DFT results

[GGA-PBEsol] Mg2Cd5S7 in #160: volume = 24.1 Å³/atom